At the HSE06@PBE level, a sheet of Hf2SSe3 shows a valence band maximum below the vacuum level of 6.17 eV.